With DFT-PBEsol, we obtain for Ca1 Cs1 F1 H2 (P4/mmm) (remark: without LO-TO splitting) an ω_max(Γ) of 1034 cm^-1.
With DFT (LDA), we obtain for titanium hafnium antimonide (Ti2HfSb) (P4/mmm) (remark: without LO-TO splitting) an ω_max(Γ) of 228 cm^-1.
Calculations on O6 S1 Sn1 Sr1 (P312) with PBE0-1/3 (remark: without LO-TO splitting) yield an ω_max(Γ) of 787 cm^-1.
Calculations on Ti5Nb3 intermetallic (P4/mmm) with PET-OMAD-S (machine-learned potential) (remark: without LO-TO splitting) yield an ω_max(Γ) of 230 cm^-1.
With SevenNet-l3i5 (machine-learned potential), we obtain for manganese gallium carbide (Mn4GaC) (I422) (remark: not the ground state; doubtful: it relaxed to a cell whose proportions differ from the given one's by over 8%; without LO-TO splitting) an ω_max(Γ) of 388 cm^-1.
With SevenNet-l3i5 (machine-learned potential), we obtain for Pt3Au2 intermetallic (P-3m1) (remark: without LO-TO splitting) an ω_max(Γ) of 131 cm^-1.
With DFT-PBEsol, we obtain for copper hafnium nitride (CuHfN2) (P3m1) (remark: without LO-TO splitting) an ω_max(Γ) of 650 cm^-1.
With MACE-MPA-0 (machine-learned potential), we obtain for tungsten nickel silicide (WNiSi2) (Cm) (remark: without LO-TO splitting) an ω_max(Γ) of 295 cm^-1.
Calculations on LuAl intermetallic (Pm-3m) (-1.6% uniaxial strain along [001]) with DFT-r2SCAN (remark: without LO-TO splitting) yield an ω_max(Γ) of 245 cm^-1.
Calculations on potassium zinc antimonide (K4ZnSb2) (R-3m) with PET-MAD-S 1.6 (machine-learned potential) (remark: without LO-TO splitting) yield an ω_max(Γ) of 294 cm^-1.
With DFT-PBEsol, we obtain for Cd4 Mg2 S1 Se4 Te1 (C2/m) (-2.25% biaxial strain in the (001) plane) (remark: without LO-TO splitting) an ω_max(Γ) of 250 cm^-1.
Calculations on cesium copper cadmium selenide (CsCuCdSe2) (Cmme) with DFT-PBEsol (remark: without LO-TO splitting) yield an ω_max(Γ) of 312 cm^-1.
Calculations on MnRuNiAl (F-43m) (+2.25% uniaxial strain along [001]) with DFT-HSE06 (remark: without LO-TO splitting) yield an ω_max(Γ) of 302 cm^-1.
With DFT-PBEsol, we obtain for Sr2SnBi2 (Cmc21) (remark: without LO-TO splitting) an ω_max(Γ) of 140 cm^-1.
With DFT-PBEsol, we obtain for indium gallium arsenide (In3GaAs4) (R3m) (remark: without LO-TO splitting) an ω_max(Γ) of 247 cm^-1.
With MEAM (force field), we obtain for delta-Pd2Al3 (at 4.5 GPa) (remark: without LO-TO splitting) an ω_max(Γ) of 344 cm^-1.
With BLYP, we obtain for PdF3 (palladium trifluoride) (R-3c) (remark: without LO-TO splitting) an ω_max(Γ) of 476 cm^-1.
With r2SCAN+D3(BJ), we obtain for At1 Nb1 O2 (Cmcm) (remark: without LO-TO splitting) an ω_max(Γ) of 731 cm^-1.
With DFT-r2SCAN, we obtain for RuPt intermetallic (P4/mmm) (+1.8% shear strain between [100] and [001]) (remark: without LO-TO splitting) an ω_max(Γ) of 207 cm^-1.
Calculations on SnGe4Se4Te (R3m) (-0.75% biaxial strain in the (0001) plane) with DFT-r2SCAN (remark: without LO-TO splitting) yield an ω_max(Γ) of 208 cm^-1.
Calculations on Al3 Ga2 P1 Sb4 (R3m) (+3% shear strain between [0001] and [11-20]) with DFT-PBEsol (remark: without LO-TO splitting) yield an ω_max(Γ) of 411 cm^-1.
Calculations on Y3Au2Ag intermetallic (P4/mmm) with PET-MAD-S 1.6 (machine-learned potential) (remark: without LO-TO splitting) yield an ω_max(Γ) of 158 cm^-1.
With DFT-r2SCAN, we obtain for Sc2CuAgSn2S6 (Cm) (+2% uniaxial strain along [100]) (remark: without LO-TO splitting) an ω_max(Γ) of 353 cm^-1.
With DFT-r2SCAN, we obtain for Mg3BN3 (magnesium boron nitride) (P4/mmm) (+3.6% shear strain between [110] and [001]) (remark: without LO-TO splitting) an ω_max(Γ) of 1776 cm^-1.